Simulation summary

With r²SCAN+rVV10, we obtain for Zr(NMe2)4 adsorbed on bare wurtzite ZnO(10-10) (molecular adsorbate, areal density 0.54 nm⁻²) a net charge of the adsorbed species by Bader partitioning of 0.28 e and an adsorption-induced vacuum level shift of -0.84 eV.
With r²SCAN on r²SCAN+rVV10 geometries, we obtain for a C atom (bonded to H and 2 C; one of 3 alike) of intact adsorbed pyridine on Si0.5Ge0.5(100)-(2×1), with one Cl on each dimer atom (coverage 0.82 per nm²) (remark: one random arrangement of the alloy; a bond of the surface opens; less sure, as electrons probably drifted into a level that the hole pulls down) a final-state Bader charge of C, including the core-hole charge of -1.24 e and a number of electrons gained by the adsorbate on core-hole formation from Bader analysis, which overestimates the charge transfer of 0.27.